DFT results

[r2SCAN] BiGeSbSe4 (space group R3m) (remark: doubtful: it includes the strain energy of another functional's geometry): heat of formation = -0.26 eV/atom